Computed values

Q: What does r²SCAN give for LiAsF6·H2O [Imma]?
A: The absolute value of eQV_zz/h at the hydrogen nucleus is 0.276 MHz, the highest-frequency H NQR line is 0.215 MHz, the electric field gradient (EFG) V_zz at arsenic nuclei is -2.09 ×10²¹ V/m², the EFG asymmetry parameter η at the As site is 0.27, the absolute value of eQV_zz/h at the arsenic nucleus is 15.7 MHz and the highest-frequency As NQR line is 7.95 MHz.

Q: What does r2SCAN+rVV10 give for HfSe2Cl12 [Fdd2]?
A: The mean Hf Bader volume is 11.4 Å3, the mean Se Bader volume is 14.3 Å3 and the mean Cl Bader volume is 29.4 Å3.

Q: What does r²SCAN give for GdThB8 [Cmmm]?
A: The ρλ figure of merit along the worst transport axis is 37.6 ×10⁻¹⁶ Ω m².

Q: What does HSE06 give for C13H21BrN2O [P-1]?
A: The theoretical band gap is 4.64 eV.

Task: estimate the r²SCAN result for Sc4FeZn [C2/c].
Answer: first-neighbor distance r(Sc–Fe) 2.58 Å and first-neighbor distance r(Sc–Zn) 2.83 Å

Q: What does r2SCAN + SOC give for calcium zincate (CaZn2(OH)6·2H2O)?
A: The valence-band spin splitting is 0.00 meV, the k-linear spin-splitting coefficient of the valence band is 0.00 eV Å, the conduction-band spin splitting is 0.00 meV and the conduction-band spin-splitting coefficient α is 0.00 eV Å.

Q: What does r2SCAN+rVV10 give for Rb3SiPo3 [C2/m]?
A: The average net Bader charge per Rb atom is 0.77 e, the average net Bader charge per Si atom is 0.40 e and the average net Bader charge per Po atom is -0.90 e.

Q: What does r2SCAN + SOC give for SrCa2US6 [R3]?
A: The valence-band spin splitting is 44 meV and the conduction-band spin splitting is 12 meV.

Task: estimate the r²SCAN result for NaLi2IrCl6 [R3].
Answer: atomic volume 20.5 Å³ per atom

Q: What does r²SCAN give for Ho2Cu(SO4)2(TeO3)2 [P-1]?
A: The electron DOS effective mass is 19 mₑ, the conduction band effective density of states N_c at room temperature is 2.1e+21 cm⁻³, the ΔE to next CB (same spin) is 2.12 eV, the valence-band density-of-states effective mass is 18 mₑ, the 300 K effective density of valence-band states N_V is 1.9e+21 cm⁻³ and the VB1–VB2 splitting in the spin channel of the VBM is 0.30 eV.

Task: estimate the r²SCAN result for Mg3Rh2Au [Cmmm].
Answer: density of electronic states at ε_F 0.23 per eV per atom

Task: estimate the r²SCAN result for ordered NiGe0.25Si0.75 [P21/m].
Answer: σ_abs/V for a small spherical nanoparticle in water at λ = 400–700 nm 14 μm²/μm³ and σ_abs/V for a small spherical nanoparticle in water at λ = 700–1350 nm 7.0 μm²/μm³

Q: What does r2SCAN+U give for Ca4MgNi3Si8O24 [C2]?
A: The electric field gradient (EFG) V_zz at magnesium nuclei is 0.34 ×10²¹ V/m², the EFG asymmetry parameter η at the Mg site is 0.90, the absolute value of eQV_zz/h at the magnesium nucleus is 1.63 MHz and the highest-frequency Mg NQR line is 0.438 MHz.

Q: What does r²SCAN give for CuSiO3·H2O dioptase?
A: The pressure coefficient of the band gap dE_g/dP is 5.4 meV/GPa, the theoretical ∂E_g/∂(ln V) is -0.54 eV, the theoretical derivative of the smallest direct gap with respect to ln V is -0.46 eV, the d ln μ/d ln V of the magnetic moment μ is -0.02 and the bulk modulus B is 99.6 GPa.

Task: estimate the r²SCAN result for Mg3MnNi8 [R3m].
Answer: μ_Mn 4.04 μ_B

Task: estimate the r²SCAN result for SrMg3Zn [P21/m] (remark: elastically unstable).
Answer: elastic stiffness constant C44 5.1 GPa, elastic stiffness constant C55 25.4 GPa, elastic stiffness constant C66 0.3 GPa, elastic stiffness constant C15 -0.3 GPa, elastic stiffness constant C25 -4.1 GPa and elastic stiffness constant C35 3.9 GPa